{"compound": "CCHCHCHO on the (111) surface of platinum", "method": "rev-vdW-DF2", "minimum adsorbate–surface C–Pt distance [Å]": 1.97, "minimum adsorbate–surface O–Pt distance [Å]": 2.17, "longest C-C bond length in the adsorbate [Å]": 1.50, "maximum C-H bond length within the adsorbate [Å]": 1.11, "length of the C–O bond in the adsorbed state [Å]": 1.28}